DFT results

[DFT (LDA)] KPCO (R3m): direction-averaged hole mass m_h (harmonic mean) = 1.345 m_0
[WC] rock salt erbium monosulfide, -1.2% uniaxial strain along [001] (remark: not the ground state): average DOS within approximately ±0.2 eV of the Fermi level = 7.463 states/eV per atom, average band velocity magnitude at E_F = 0.314 10⁵ m/s, spin polarisation near the Fermi level = -97.48 %, highest spin moment of any atom = 2.293 μB